Calculated properties

According to DFT (r2SCAN), a periodically ordered alloy containing 1 S_Cu per 16 Cu lattice sites in Cu in No. 225 (neutral Cu15S cell of symmetry Im-3m, in tension along [110], other stresses relaxed) has a bond distance r_Cu–S (bond with the largest elongation, ε_tensile = 0%) of 2.578 angstrom, a bond distance r_Cu–S (bond with the largest elongation, ε_tensile = 1%) of 2.612 angstrom, a bond distance r_Cu–S (bond with the largest elongation, ε_tensile = 2.5%) of 2.664 angstrom, a bond distance r_Cu–S (bond with the largest elongation, ε_tensile = 5%) of 2.748 angstrom, a bond distance r_Cu–S (bond with the largest elongation, ε_tensile = 6.2%) of 2.787 angstrom and a bond distance r_Cu–S (bond with the largest elongation, ε_tensile = 7.5%) of 2.824 angstrom.